Calculated properties

HSE06 predicts that Ba6In2ON (Fm-3m) has a mean atomic volume of 34.1 Å³/atom.